Calculated properties

compound; symmetry; system; functional; remark; result
gaseous As(SiH3); -; name: (silyl)arsenic; G0W0@ωB97X-D3(BJ)//ωB97X-D3(BJ); not checked against measurements; "binding energy of the occupied level numbered 7 from the HOMO, degenerate sets counted once 18.9 eV; binding energy of the occupied level numbered 8 from the HOMO, degenerate sets counted once 20.0 eV"
4H-silicon carbide; P6_3mc; Be–Mg complex (Be_{Si}–Mg_{Si}), on the hexagonal site of Si and the hexagonal site of Si, net spin 2 μB at charge 0 and 1 μB at charge -1, in a metastable form at charge -1; hybrid DFT (HSE06); the spin is unsure; "(0/-1) acceptor level above the valence band 0.72 eV; (0/-1) acceptor level below the conduction band 2.42 eV"
CH3CH2OH(ads) → CH3CHOH(ads) + H(ads) on Ru(0001) with 1.3 nm⁻² of preadsorbed 1,5-cyclooctadiene; -; 1.59 nm² cell, cod: 1,5-cyclooctadiene; optB88-vdW//rev-vdW-DF2; the same calculation in rev-vdW-DF2 missed its lab check on clean surfaces' barriers; "activation energy (E_a) relative to the adsorbed reactant state 0.97 eV; transition-state energy relative to the separately adsorbed products 1.02 eV"
As on Ga's site with added H near the interface of Al2O3 on cation-terminated In0.5Ga0.5As(001); -; 3.1 Å into the In0.5Ga0.5As from interface 1, the upper cation-terminated (001) face of In0.5Ga0.5As against Al2O3; hybrid DFT (HSE06); "one site in one model; the defect moves or rebonds away from this site; the passivant doesn't stay bonded at the defect; not checked against measurements"; E_bind(H) w.r.t. H_i 7.3 Å into In0.5Ga0.5As, positive if bound, E_F at CBM(In0.5Ga0.5As) 0.89 eV
NbN; P-6m2; Na migration by the vacancy mechanism, on Nb's site, paired with a vacancy of Nb, rich limits set by the pure elements or spontaneous vacancies, ignoring other compounds; PBEsol on r²SCAN geometries; "the same calculation in r2SCAN missed its lab check; a structure wasn't relaxed in its final electronic state; diffusion in real samples may be far faster"; "activation energy for diffusion including vacancy formation in the niobium-rich limit 5.69 eV; activation energy for diffusion including vacancy formation in the nitrogen-rich limit 3.03 eV"
protonolysis reaction ZrHF3(g) + H2(g) → ZrH2F2(g) + HF(g); -; -; PBE0-D3(BJ)//ωB97X-D3(BJ); the same calculation in ωB97M-V missed its lab check on transition metals' reaction enthalpies; enthalpy of reaction at 298 K 216.1 kJ/mol
the reaction Ru(Cp)* + H* → Ru* + CpH* on Al/Ru-terminated RuAl(110); -; -; harmonic transition-state theory on optB88-vdW//rev-vdW-DF2; "the same calculation in rev-vdW-DF2 missed its lab check on barriers; only an estimate, as no saddle converged"; "log10 of the forward rate coefficient in s⁻¹ per surface site at 200 °C, for unit coverages of the reactants -13.4; log10 of the forward rate coefficient in s⁻¹ per surface site at 300 °C, for unit coverages of the reactants -8.9; log10 of the forward rate coefficient in s⁻¹ per surface site at 400 °C, for unit coverages of the reactants -5.8; 300 °C reverse rate constant per site at unit coverages, log10(k/s⁻¹) 3.5"
amorphous SiO2 with 4.1 OH/nm²; -; band of the O-H stretch of hydrogen-bonded OH bonded to Si (one mode per cell) at the reacting site after the step O-H* + O-HfI3* → (O)2HfI2* + HI (earlier: HfI4 binds at O-H and loses I as HI), 1.5 nm² cell; DFT (PBEsol); "one small patch, and a learned potential made the glass; the product may have lower forms"; mean length of the bonds involved in the stretch 0.989 Å